DFT results

Calculations on a wurtzite-type ZnO(0001) capacitor with Si-terminated CoSi₂(111) electrodes at zero bias (8 cation planes thick, fluorite-type CoSi2 strained to fit the film, abrupt single-domain model) with LDA on r2SCAN+rVV10 geometries (remark: the same calculation in HSE06 missed its lab check; an electrode reconstructed; carriers spilled into the film in r2SCAN+rVV10, so barriers and fields reflect a pinned band edge, not the interface) yield an electron injection barrier at the electrode from which the polarization points away of -1.17 eV, an n-type Schottky barrier with polarisation pointing towards the interface of -0.35 eV, a hole barrier Φh at the interface with negative bound polarization charge of 1.92 eV and a p-type SBH (polarization into the interface) of 1.10 eV.
Calculations on a shorted capacitor of wurtzite Al0.75Sc0.25N (0001) between N-ended ZrN(111) electrodes (8 cation planes thick, ordered alloy with zigzag chains of the rarer cation, rock-salt ZrN strained to fit the film, single domain) with RPBE on r2SCAN+rVV10 geometries (remark: the same calculation in HSE06 missed its lab check; an electrode reconstructed; an interface reacted) yield an electron injection barrier at the electrode from which the polarization points away of 2.74 eV, an n-type Schottky barrier with polarisation pointing towards the interface of 2.21 eV, a hole barrier Φh at the interface with negative bound polarization charge of 0.79 eV and a p-type SBH (polarization into the interface) of 1.32 eV.
With PBEsol with a finer k-mesh on r2SCAN+rVV10 geometries, we obtain for a ferroelectric o-phase (Pca21) Hf₀.₅Zr₀.₅O₂ (001) layer between two grounded Ti-terminated TiN (111) contacts (8 cation planes thick, ordered alloy, rock-salt TiN strained to fit the film, abrupt single-domain model, polarization counted from cubic fluorite, with 1/2 F added for each outermost cation at its top interface, polarized toward the top interface) (remark: the same calculation in HSE06 missed its lab check; sensitive to spin) an electron injection barrier at the electrode from which the polarization points away of 0.77 eV, an n-type Schottky barrier with polarisation pointing towards the interface of 0.63 eV, a hole barrier Φh at the interface with negative bound polarization charge of 3.28 eV and a p-type SBH (polarization into the interface) of 3.42 eV.
Calculations on a wurtzite-type Al₀.₆₇Sc₀.₃₃N(0001) capacitor with Ti-terminated TiN(111) electrodes at zero bias (8 cation planes thick, ordered alloy with zigzag chains of the rarer cation, rock-salt TiN strained to fit the film, abrupt single-domain model, with 1/3 N removed for each outermost cation at its top interface, polarized toward the top interface) with LDA on r2SCAN+rVV10 geometries (remark: the same calculation in HSE06 missed its lab check; the electrode is strained by up to 5.6%) yield an electron injection barrier at the electrode from which the polarization points away of 0.45 eV, an n-type Schottky barrier with polarisation pointing towards the interface of 0.35 eV, a hole barrier Φh at the interface with negative bound polarization charge of 2.30 eV and a p-type SBH (polarization into the interface) of 2.40 eV.